According to r2SCAN+U, FeNiBe2O4 (space group P-3m1) has a calculated electronic band gap of 0.00 eV.
At the HSE06 hybrid DFT level, SnMg4BaAs2 (space group R-3m) shows a calculated electronic band gap of 0.50 eV.
According to r2SCAN+U, WV3Li2O8 (space group C2/m) has a calculated electronic band gap of 0.87 eV.
According to HSE06 hybrid DFT, Zn2GaHf2N5 (space group R3m) has a calculated electronic band gap of 3.23 eV.
According to GW (G₀W₀@r2SCAN), TlCl (space group Pm-3m) (start: r²SCAN) has a calculated electronic band gap of 3.66 eV. Experiment gives it a band gap of 3.22 eV (indirect).
At the HSE06 hybrid DFT level, Pr2WN4 (space group Fd-3m) (remark: 4f levels left out) shows a calculated electronic band gap of 0.80 eV.
According to HSE06 hybrid DFT, BI3 (space group P63/m) has a calculated electronic band gap of 3.69 eV.
At the r2SCAN meta-GGA level, Mo2Ta2Zr6C9 (space group R-3m) shows a calculated electronic band gap of 0.00 eV.
At the HSE06 hybrid DFT level, CdNaKTe2 (space group I-4m2) shows a calculated electronic band gap of 1.77 eV.
At the r2SCAN meta-GGA level, La2O(CN2)2 (space group C2/c) shows a calculated electronic band gap of 3.70 eV.
According to HSE06 hybrid DFT, K2NiPdF6 (space group P4/mmm) has a calculated electronic band gap of 3.56 eV.
According to DFT (PBE), Ir4ScErSi4 (space group Pmma) (remark: 4f levels left out) has a calculated electronic band gap of 0.00 eV.
According to HSE06 hybrid DFT, ScAgTe2 (space group P-3m1) has a calculated electronic band gap of 0.82 eV.
According to HSE06 hybrid DFT, Sn2Cs2Se5 (space group I-42m) has a calculated electronic band gap of 2.14 eV.
At the PBE+D3 level, NH4P (space group P-1) shows a calculated electronic band gap of 2.77 eV.
According to PBE0, cubic KCdF3 (space group Pm-3m) has a calculated electronic band gap of 5.85 eV.